Calculated properties

Q: What does DFT (r2SCAN) give for neutral antisite Cd on the Zn sublattice in Mg2CdZnO4 [Cm, #8] (32-atom simulation cell, with respect to the elemental phases)?
A: The formation energy is 1.14 eV.

Task: estimate the MACE-MPA-0 (machine-learned potential) result for Pd6Ga8Al [R-3, #148].
Answer: second-order elastic constant C44 29.03 GPa, ν_H 0.348, longitudinal sound speed in the polycrystalline material 4.315 km s⁻¹, polycrystalline transverse sound velocity 2.083 km s⁻¹ and Debye temperature (elastic) 273.0 K

Task: estimate the TM result for La3PtTe2 [I4/mmm, #139].
Answer: DOS within ~0.2 eV of E_F 0.963 states/eV per atom

Q: What does r²SCAN+D4 give for In2Ga5AlP8 [P3m1]?
A: The calculated largest energy gap near the Fermi level is 1.109 eV and the calculated electronic gap between occupied and empty levels is 1.109 eV.